Q: What does PBE+U give for an ultrathin sheet of rhombohedral Bi2MnTe4 (R-3m, No. 166) (2 layers)?
A: The net spin moment is 0.71 μB per atom.

Q: What does WC give for a (111) slab of nickel (Ni) (14.0 Å film)?
A: The net spin moment is 0.63 μB per atom.

Task: estimate the GGA-PBEsol result for α-manganese(II) telluride (P63/mmc, No. 194) (remark: not the ground state).
Answer: net spin moment 2.05 μB per atom

Task: estimate the GGA-PBEsol result for a (001) slab of monoclinic B6Mg2Mn (C2/m, No. 12) (18.4 Å film).
Answer: net spin moment 0.27 μB per atom